Formula, Space group, System, Theory, Remark, Result
GaAl5B2N8, P3m1, -, DFT (LDA), -, calculated band gap 3.6 eV
trigonal Zn3Mg3Se5Te, P3m1, -, DFT-r2SCAN, -, volume 25 Å³ per atom
monoclinic Y2SrTe4, P2/m, -, DFT-r2SCAN, -, transverse speed of sound in a polycrystal 2.069 km/s; elastic Debye temperature 204.6 K
trigonal Pd2ZrBaSb2, P-3m1, "(0001) biaxial strain, ε = +3%", DFT-r2SCAN, -, volume 26 Å³ per atom
triclinic C4H4TlI3N2, P-1, "+1.5% strain along [010], no Poisson relaxation", rVV10, -, calculated smallest direct gap 1.488 eV
tetragonal SnMnTl2Te4, I-42m, "+2% biaxial strain in (001), no Poisson relaxation", DFT-r2SCAN, -, net moment 0.0 μB per atom
trigonal InAl5P2As4, P3m1, -, DFT-r2SCAN, -, calculated smallest direct gap 1.759 eV
rhombohedral Pd6Ba2GeAs, R-3m, -, DFT (LDA), -, density of states within about 0.2 eV of the Fermi level 0.421 states/eV per atom
monoclinic Co4Ir3Ru, C2/m, 120° spiral magnetic order, DFT-PBEsol, -, mean distance to the nearest neighbour 2.550 Å
monoclinic CCl3F3Si, C2/m, -, r2SCAN+rVV10, -, calculated band gap 6.8 eV
monoclinic Hf2K2O5, C2/m, -, B3LYP, -, calculated band gap 5.5 eV
Cr4Ge2CN, P-3m1, spins alternating (11-20) planes, DFT-HSE06, -, calculated band gap 0.0 eV
monoclinic Pt3TeSe3S2, Cm, "(010) biaxial strain, ε = -3%", DFT-PBEsol, -, longest distance from Pt to its first shell of neighbours 2.616 Å; strain normal to the (010) plane 1.592 %
orthorhombic Pb3SnMg2Fe6, Imm2, under an applied pressure of 9 GPa, PBEsol+DMFT, -, calculated band gap 0.0 eV
tetragonal Ru3WTi2Ta2, P4mm, -, r2SCAN+SOC, -, density of states within about 0.2 eV of the Fermi level 0.391 states/eV per atom
triclinic C8H8OS2, P-1, "(001) biaxial strain, ε = +1%", HISS, -, calculated smallest direct gap 3.120 eV; hole mass (harmonic mean over directions) 3.922 m_e
Zr3TeSeS4, -, sheet, DFT-PBEsol, -, hole mass (harmonic mean over directions) 0.218 m_e
orthorhombic Na4Si3Ge, Pmm2, -, DFT (LDA), -, density of states within about 0.2 eV of the Fermi level 0.263 states/eV per atom
tetragonal Ga2CuIr2FeTi2, P-4m2, "P-4m2 ordering, 67% unlike pairs", DFT-r2SCAN, -, density of states within about 0.4 eV of the Fermi level 0.379 states/eV per atom
monoclinic Al3In3Se2Te4, Cm, "(001) biaxial strain, ε = -1%", rev-vdW-DF2, -, volume 31 Å³ per atom
Ni5Cu4In2Sb, P3m1, -, DFT-r2SCAN, -, energy of formation 0.0 eV per atom
monoclinic As4Te3S3, Cm, -, rev-vdW-DF2, -, energy of formation -0.1 eV per atom
monoclinic Mg2Ge3ZnS6, P2/m, under an applied pressure of 9 GPa, DFT-r2SCAN, -, longest distance from S to its first shell of neighbours 2.571 Å; change in volume -9.341 %
tetragonal MnK2Br4, I4/mmm, -, DFT-r2SCAN, not the ground state, elastic constant C33 37.65 GPa; elastic constant C44 5.81 GPa; largest spin moment on one atom 4.612 μB; Poisson's ratio (Hill average) 0.313; longitudinal speed of sound in a polycrystal 3.132 km/s; transverse speed of sound in a polycrystal 1.633 km/s